DFT results

the aqueous cleavage of the Ge-Ge bond of Ge(GeH3)(OH)2-GeH3 (a cluster model of germanium) by water (helped by NH3), 3 further explicit waters, etchant at 1 mol/L, associative path; ωB97M-V/C-PCM//B3LYP-D4 (remark: this method missed its lab check; in ωB97M-V/SMD it lies below a neighboring minimum, so is no barrier from that side); Gibbs energy of the first transition state relative to the separated reactants (Ge-O forms and H transfer, 25 °C): 49.5 kJ/mol
aqueous-phase hydrolysis of the Si-Ge linkage by water in the Si(GeH₃)(OH)₂-GeH₃ cluster representing SiGe, 3 further explicit waters, in pure water, associative path; ωB97M-V/SMD//B3LYP-D4 (remark: this method missed its lab check; in ωB97M-V/SMD it lies below a neighboring minimum, so is no barrier from that side); Gibbs energy of the first transition state relative to the separated reactants (Si-O forms and H transfer, 25 °C): 70.6 kJ/mol; Gibbs energy of the third transition state relative to the separated reactants (H transfer, 25 °C): 45.0 kJ/mol
H₃O⁺-promoted acid hydrolysis of the Si-Br bond of the halogen-etched Si model cluster Si(SiH₃)₃-Br in water, 3 further explicit waters, etchant at 1 mol/L, associative path; LC-ωPBE-D3(BJ)/SMD//B3LYP-D4 (remark: this method missed its lab check; no saddle was found, so a constrained structure stands in for it; probably too high, as the hydronium must stay beside the bond); Gibbs energy of the first transition state relative to the separated reactants (Si-O forms, 25 °C): 62.1 kJ/mol; Gibbs energy of the second transition state relative to the separated reactants (Si-Br breaks and H transfer, 25 °C): 92.4 kJ/mol
attack of an F⁻ ion on Ge(GeH₃)₂F–H (a cluster mimicking germanium) with Ge–H bond cleavage under aqueous conditions, 3 further explicit waters, etchant at 1 mol/L, associative path; ωB97M-V/C-PCM//B3LYP-D4 (remark: this method missed its lab check; no saddle was found, so a constrained structure stands in for it; in ωB97M-V/SMD it lies below a neighboring minimum, so is no barrier from that side); Gibbs energy of the first transition state relative to the separated reactants (Ge-F forms, 25 °C): 38.9 kJ/mol
the aqueous cleavage of the Si-N bond of SiF3-NHSiH3 (a cluster model of silicon nitride) by water (helped by NH3), 3 further explicit waters, etchant at 1 mol/L, associative path; ωB97M-V/SMD//B3LYP-D4 (remark: this method missed its lab check; no saddle was found, so a constrained structure stands in for it); Gibbs energy of the first transition state relative to the separated reactants (Si-O forms, 25 °C): 26.6 kJ/mol
the aqueous cleavage of the Si-Br bond of SiH2(SiH3)-Br (a cluster model of silicon after a halogen's etch) by F⁻, 3 further explicit waters, etchant at 1 mol/L, associative path; ωB97M-V/C-PCM//B3LYP-D4 (remark: this method missed its lab check; no saddle was found, so a constrained structure stands in for it); Gibbs energy of the first transition state relative to the separated reactants (Si-F forms, 25 °C): 35.1 kJ/mol; Gibbs energy of the second transition state relative to the separated reactants (Si-Br breaks, 25 °C): -41.9 kJ/mol
the aqueous cleavage of the Si-Si bond of Si(OH)3-SiH3 (a cluster model of silicon) by water, 4 further explicit waters, in pure water, associative path; ωB97M-V/C-PCM//B3LYP-D4 (remark: this method missed its lab check; in ωB97M-V/SMD it lies below a neighboring minimum, so is no barrier from that side); Gibbs energy of the first transition state relative to the separated reactants (Si-O forms, 25 °C): 54.1 kJ/mol
aqueous-phase hydrolytic Si–Br bond scission facilitated by HF in the Si(SiH₃)₃–Br cluster representing a halogen-etched Si surface, 3 further explicit waters, etchant at 1 mol/L, associative path; r²SCAN-D4/SMD//B3LYP-D4 (remark: this method missed its lab check; no saddle was found, so a constrained structure stands in for it); Gibbs energy of the first transition state relative to the separated reactants (Si-O forms, 25 °C): 43.7 kJ/mol
the aqueous cleavage of the Si-Ge bond of SiF3-GeH3 (a cluster model of SiGe) by F⁻, 3 further explicit waters, etchant at 1 mol/L, associative path; ωB97M-V/SMD//B3LYP-D4 (remark: this method missed its lab check; no saddle was found, so a constrained structure stands in for it; in ωB97M-V/SMD it lies below a neighboring minimum, so is no barrier from that side); Gibbs energy of the first transition state relative to the separated reactants (Si-F forms, 25 °C): 30.7 kJ/mol
the aqueous cleavage of the Ge-Ge bond of GeH2(GeH3)-GeH3 (a cluster model of germanium) by OH⁻, 3 further explicit waters, etchant at 1 mol/L, direct path with no adduct; ωB97M-V/C-PCM//B3LYP-D4 (remark: this method missed its lab check; the vibrations don't confirm a saddle); Gibbs energy of the first transition state relative to the separated reactants (Ge-O forms, Ge-Ge breaks and H transfer, 25 °C): 80.9 kJ/mol
aqueous cleavage of the Si-O bond of Si(C3H7)(OH)2-OSiH3 (a cluster model of a low-k film or a silane's monolayer) by acid hydrolysis with H3O⁺, 3 further explicit waters, etchant at 1 mol/L, associative path; PBE0-D3(BJ)/SMD//B3LYP-D4 (remark: this method missed its lab check; in ωB97M-V/SMD it lies below a neighboring minimum, so is no barrier from that side; probably too high, as the hydronium must stay beside the bond); Gibbs energy of the first transition state relative to the separated reactants (Si-O forms and 2 H transfers, 25 °C): 88.9 kJ/mol
the aqueous cleavage of the Si-Si bond of Si(SiH3)F2-SiH3 (a cluster model of silicon) by HCl, 3 further explicit waters, etchant at 1 mol/L, its parts already together, associative path; DLPNO-CCSD(T)/CBS//B3LYP-D4 plus ωB97M-V/SMD solvation (remark: this method missed its lab check; in ωB97M-V/SMD it lies below a neighboring minimum, so is no barrier from that side); Gibbs energy of the first transition state relative to the separated reactants (Si-Cl forms and H transfer, 25 °C): 24.2 kJ/mol